Simulation summary

free pair of neutral hydrogen and chromium atoms, lowest electronic state found, relative to the separate atoms / scalar-relativistic LDA (remark: not checked against measurements) / interaction energy at a separation of 0.6 Å: 36.43 eV / interaction energy at a separation of 0.7 Å: 21.03 eV / interaction energy at a separation of 0.8 Å: 12.11 eV / interaction energy at a separation of 0.9 Å: 6.576 eV / interaction energy at a separation of 1 Å: 3.013 eV / interaction energy at a separation of 1.1 Å: 0.693 eV
free pair of neutral silver and tellurium atoms, lowest electronic state found, relative to the separate atoms / scalar-relativistic LDA (remark: not checked against measurements) / interaction energy at a separation of 0.35 Å: 9104.0 eV / interaction energy at a separation of 0.4 Å: 6310.6 eV / interaction energy at a separation of 0.45 Å: 4576.3 eV / interaction energy at a separation of 0.5 Å: 3403.4 eV / interaction energy at a separation of 0.6 Å: 1930.5 eV / interaction energy at a separation of 0.7 Å: 1113.5 eV